Computed values

Formula  Theory  Remark  Result
gas-phase reaction WOCl4(SMe2) → WOCl4 + Me2S  a collision-limit estimate on CCSD(T)//PBE0-D3(BJ)  not checked against measurements  common logarithm of an upper bound on the high-pressure-limit rate constant in s⁻¹ at 200 °C 10.1; common logarithm of an upper bound on the high-pressure-limit rate constant in s⁻¹ at 300 °C 11.5; common logarithm of an upper bound on the high-pressure-limit rate constant in s⁻¹ at 400 °C 12.5
the gas-phase reaction [In(SiH3)3]2 → 2 In(SiH3)3  a collision-limit estimate on CCSD(T)//PBE0-D3(BJ)  not checked against measurements  common logarithm of an upper bound on the high-pressure-limit rate constant in s⁻¹ at 200 °C 11.3; common logarithm of an upper bound on the high-pressure-limit rate constant in s⁻¹ at 300 °C 12.6
the gas-phase reaction Sc(vinyl)3 → Sc(vinyl)2 + vinyl  a collision-limit estimate on ωB97M-V//PBE0-D3(BJ)  not checked against measurements  common logarithm of an upper bound on the high-pressure-limit rate constant in s⁻¹ at 200 °C -20.1; common logarithm of an upper bound on the high-pressure-limit rate constant in s⁻¹ at 300 °C -13.3; common logarithm of an upper bound on the high-pressure-limit rate constant in s⁻¹ at 400 °C -8.5
gas-phase reaction PtBr4 → PtBr3 + Br  a collision-limit estimate on r2SCAN-D4//PBE0-D3(BJ)  not checked against measurements; the functionals disagree widely; a ground state's spin is unsure  common logarithm of an upper bound on the high-pressure-limit rate constant in s⁻¹ at 200 °C -3.2; common logarithm of an upper bound on the high-pressure-limit rate constant in s⁻¹ at 300 °C 0.3; common logarithm of an upper bound on the high-pressure-limit rate constant in s⁻¹ at 400 °C 2.7